BaMnF6 (R-3m): theory against experiment

Density. Measurements give 4.58 g/cm³ (BaGeF6 type, X-ray density). Calculations give 4.698 g/cm³ with DFT-PBEsol, 4.62 g/cm³ with DFT-r2SCAN, 4.4 g/cm³ with DFT-PBE and 4.61 g/cm³ with r2SCAN+U.

Lattice constant c. In the lab it is 7.09 Å (BaGeF6 type, X-ray powder diffraction). Calculations give 7.002 Å with DFT-PBEsol.

Lattice constant a. In the lab it is 7.35 Å (BaGeF6 type, X-ray powder diffraction). Calculations give 7.318 Å with DFT-PBEsol.